First-principles data

| compound | space group | system | functional | remark | result |
|---|---|---|---|---|---|
| trigonal Fr2CsH3 | P-3m1 | - | r2SCAN meta-GGA | - | energy of formation -0.21 eV per atom |
| Ni3Pt13 | Amm2 | - | r2SCAN meta-GGA | - | density 19.24 g/cm³; energy above competing phases 25 meV/atom; cohesive energy 5.54 eV/atom; states at Fermi level 1.11 per eV per atom |
| monoclinic CsRbSnSiTe4 | P2_1/c | temperature: 300 | Boltzmann equation in r²SCAN+rVV10 | - | mean lattice thermal conductivity at 300 K by the Boltzmann equation in r2SCAN 0.19 W/(m K); lattice thermal conductivity in its worst direction at 300 K by the Boltzmann equation in r2SCAN 0.17 W/(m K); ratio of the best direction's lattice thermal conductivity to the worst's at 300 K by the Boltzmann equation in r2SCAN 1.20; mean width of the phonons, as a share of their frequency, in r2SCAN with dispersion forces at 300 K 7.2 %; share of the lattice thermal conductivity that is tunnelling between modes in r2SCAN with dispersion forces at 300 K 59 % |
| rhombohedral ScInS2 | R-3m | (0001) facet | r2SCAN meta-GGA | - | surface energy 0.05 J/m² |
| orthorhombic Pd2H3 | Fdd2 | (110) facet | r2SCAN meta-GGA | perhaps lowered by a distortion | surface energy 0.38 J/m² |
| rhombohedral CdZn3B6O13 | R3m | (13-41) facet | r2SCAN meta-GGA | may be polar | surface energy 1.42 J/m² |
| orthorhombic FeCo2Ge2 | Pmma | - | r2SCAN meta-GGA | - | volume 12.6 Å³ per atom |
| Sm3O3(AsO4) | P21/c | temperature: 300 | r2SCAN meta-GGA | - | lattice thermal conductivity in its best direction at 300 K by the Boltzmann equation in r2SCAN 3.46 W/(m K); mean lattice thermal conductivity with one isotope of each element at 300 K by the Boltzmann equation in r2SCAN 2.89 W/(m K); share of the heat-carrying phonons' scattering that is by four-phonon collisions at 300 K by the Boltzmann equation in r2SCAN 5.3 %; free path beyond which half of the heat is carried at 300 K by the Boltzmann equation in r2SCAN 28.0 nm; lattice thermal conductivity along a at 300 K by the Boltzmann equation in r2SCAN 2.63 W/(m K); lattice thermal conductivity along b at 300 K by the Boltzmann equation in r2SCAN 2.54 W/(m K) |